DFT results

We ran TASK on NbPd₂ (space group Immm) (remark: not checked against measurements) and found that its product ρλ of resistivity and mean free path (constant mean free path, along a) is 6.23 ×10⁻¹⁶ Ω m², its product ρλ of resistivity and mean free path (constant mean free path, along b) is 8.21 ×10⁻¹⁶ Ω m², its product ρλ of resistivity and mean free path (constant mean free path, along c) is 15.0 ×10⁻¹⁶ Ω m² and its product ρλ of resistivity and mean free path (constant mean free path, averaged over directions) is 8.59 ×10⁻¹⁶ Ω m².
When an O atom (bonded to 2 In and 1 Ga; 3.74 Å from the defect) at an O vacancy holding one H (charge +1; as H on metal; the missing O was bonded to 1 In and 3 Zn; nearest metals Zn at 1.9 Å, Zn at 2.3 Å, In at 2.6 Å, Zn at 2.9 Å and Ga at 3.2 Å) in amorphous InGaZnO₄ cooled from the melt at 270 K/ps is calculated with HSE06 on r2SCAN geometries (remark: such values missed their lab check; a learned potential made the glass; includes a lasting rearrangement of the glass), the quadrupole coupling C_Q of ¹⁷O is 4.56 MHz.
When the reaction SiMe3(NHSiMe3) → hmds* + H* (by N-H scission, opening one of the surface's Si-O bonds; SiMe3(NHSiMe3) = hexamethyldisilazane) on amorphous SiO₂ with 4.1×10¹⁴ OH/cm² (1.45 nm² surface unit cell) is calculated with r2SCAN+rVV10 (remark: this method missed its lab check on barriers; one patch of a glass that a learned potential made; the adsorbed and transition states count from slightly different forms of the surface; the slab has a lower form), the activation barrier (from the adsorbed state) is 1.23 eV.
When gaseous Al(NMe2)2⁻ (anion of: bis(dimethylamido)aluminium) is calculated with ωB97M-V//ωB97X-D3(BJ), the ground-state spin multiplicity is 1.
When a C atom (in CH3In; bonded to 3 H and In) of reacted InMe3 (split into CH3In (on Ge) and 2 × CH3 (on Si)) on hydrogen-passivated Si₀.₅Ge₀.₅(100)-2×1 surface (one H on each dimer atom) (at a coverage of 0.82/nm²) is calculated with PBEsol ΔSCF on r2SCAN+rVV10 geometries (remark: its lab check passed, but had no case like this; one random arrangement of the alloy; other products may be lower), the core-level C 1s binding energy (from the vacuum level of the adsorbate-free surface, calibrated to one measured line) is 288.38 eV.
We ran RPBE + transition-state theory with r2SCAN vibrations on the Zr vacancy on Si-terminated C49 ZrSi2(021) (ideal, unreconstructed surface) (remark: the same calculation in r2SCAN missed its lab check on pure metals' adatoms; its lowest form is Si vacancy plus Si on Zr's site; a lower path may exist; a lower form of the defect may exist; another, rearranged cut of this plane is lower; this ideal face wouldn't be stable in equilibrium; an unusually large prefactor, for which the harmonic approximation is untested) and found that its log10 of the defect's own diffusion coefficient in cm²/s at 300 °C (across [100]) is -34.1, its log10 of the surface mass-transport diffusivity δD in cm³/s at 100 °C (across [100], stoichiometric crystal) is -72.0, its log10 of the surface mass-transport diffusivity δD in cm³/s at 300 °C (across [100], stoichiometric crystal) is -49.6 and its log10 of the surface mass-transport diffusivity δD in cm³/s at 400 °C (across [100], stoichiometric crystal) is -43.5.
When one He atom in amorphous-phase Si₃N₄ (most favorable site in one cell, center to nearest glass atom 2.45 Å before insertion, shortest contact after insertion 2.49 Å for He–N) is calculated with PBE0-D3(BJ) on r2SCAN+rVV10 geometries (remark: not checked against measurements; a learned potential made the glass), the solution energy (from the free gas, negative if bound) is 0.16 eV.
We ran r2SCAN+rVV10//PBE0-D3(BJ) on the gas-phase reaction WBr5 → WBr4 + Br (remark: not checked against measurements; spin-orbit coupling is treated only roughly) and found that its reaction enthalpy at 298 K is 212.5 kJ/mol.
When pristine rutile SnO₂(110) after adsorption of 0.8 HCl/nm² (surface unit cell of 1.29 nm²) is calculated with r2SCAN+rVV10 (remark: sensitive to the slab's thickness), the mean Bader charge before the modification (surface O bonded to 1 H of the added atoms) is -1.22 e, the mean Bader charge after the modification (surface O bonded to 1 H of the added atoms) is -1.26 e, the mean length of the intact back bonds to Sn before the modification (surface O bonded to 1 H of the added atoms) is 1.978 Å and the mean length of the intact back bonds to Sn after the modification (surface O bonded to 1 H of the added atoms) is 2.112 Å.
When an O atom (bonded to 3 In and 1 Ga at 1.91 to 2.20 Å) in amorphous In-Ga oxide (In:Ga = 3:1) (defect-free, quenched sample 3) is calculated with r2SCAN with semicore states (remark: such values missed their lab check; a learned potential made the glass; the sign means little, as η is near 1), the quadrupole coupling C_Q of ¹⁷O is 2.41 MHz.
We ran r2SCAN+rVV10 on rescaled PBEsol geometries on the surface step with line direction [010] on the (100) plane of Rh (space group Fm3̄m) (obtained from the unreconstructed stepped (401) surface with single-layer steps and 7.5 Å terraces) (remark: such dipoles came out smaller than the few measured ones) and found that its step dipole moment per period (positive if it lowers the work function) is 0.240 D.
We ran DFT-HSE06 on silicon dangling bond with two Si neighbors and one O neighbor, near the interface of a Hf₀.₅Zr₀.₅O₂/SiO₂ bilayer on Si(001) (depth 0.6 Å in the Si, upper (001) face against SiO₂, interface 1) (remark: one site in one model; shallow levels aren't counted) and found that its stable charge with the Fermi level at the VBM of Si is 1 e and its stable charge with the Fermi level at the CBM of Si is 0.00 e.